Calculated properties

TiTaO4 (P21/c, No. 14); r²SCAN+U; volume 11.4 Å³/atom
Li2ScMgPbBi (R3m), temperature: 300, grain: 50; r²SCAN; lattice thermal conductivity along the most conductive direction at 300 K (BTE, r2SCAN) 11.13 W/mK; direction-averaged phonon thermal conductivity of the isotopically pure crystal at 300 K from the Boltzmann transport equation with r2SCAN 10.43 W/mK; proportion of heat-carrying phonon scattering due to four-phonon interactions in an r2SCAN BTE calculation at 300 K 39.5 %; κ-weighted median phonon MFP (r2SCAN, BTE, 300 K) 108.5 nm; r2SCAN phonon thermal conductivity in the a direction at 300 K from Boltzmann transport theory 11.13 W/mK; b-axis κl at T = 300 K obtained by solving the BTE with the r²SCAN functional 11.13 W/mK
HfGeC6 (P63mc, No. 186); r²SCAN, of the electrons alone, at long wavelengths; n_max − n_min 0.114; refr. index 2.586
Y2BiO2 (Cmce, No. 64), temperature: 300, bands: hse06; derived from Boltzmann transport at a constant relaxation time (r²SCAN's bands fitted to HSE06's, with spin-orbit coupling), and from Boltzmann transport with scattering in proportion to the density of states (r²SCAN's bands fitted to HSE06's, with spin-orbit coupling); two-model consensus thermoelectric power at 300 K with no doping 16 μV K⁻¹
Hf2Te (C2/m); r²SCAN; enthalpy of formation -0.56 eV per atom
Bi4Cr3RhO12 (R3, No. 146); r²SCAN+U; G-modulus 70 GPa; Young modulus 180 GPa
MnCo2Ga3 (P4/mmm, No. 123); r²SCAN; calculated density 8.52 g/cm^3; signed distance to the hull of all other phases (positive above) 51 meV per atom; atomisation energy per atom 3.71 eV per atom; DOS at the Fermi level 0.44 per eV per atom
TiSnO4 (Pca21, No. 29); r²SCAN; theoretical smallest direct band-gap energy Eg,dir 3.41 eV
Ni5MnTi2O12 (R3); r²SCAN+U; theoretical smallest direct band-gap energy Eg,dir 1.17 eV
Sc2ZrN3 (Immm, No. 71); r²SCAN+rVV10; volume 11.5 Å³/atom
CuZnSe2 (I-42d, No. 122); r²SCAN; bulk elastic modulus 69 GPa
YbMg5Pd (Cmcm, No. 63), spin-orbit: if heavy; Ziman's formula (on r²SCAN's electron-phonon coupling, with PBEsol's spin-orbit correction); d ln ρe-ph/dT at T = 300 K (r2SCAN, SOC-corrected where applicable) 0.364 % per K
LaAsO (C2/m, No. 12); Meep, on r²SCAN; photomask dense-line image contrast 98.3 %; mask ΔBF between two pitches 6.1 nm
K12WO6 (P21/c, No. 14); r²SCAN; magnetic moment 0.00 μ_B/atom
Li3MgB6C6 (P-31m, No. 162), spin-orbit: if heavy; linear response in r²SCAN; electron-phonon coupling parameter λel-ph 0.90
BiAsTe2S(01-18) surface (R3m, No. 160); r²SCAN+rVV10; E_surf 0.32 J/m²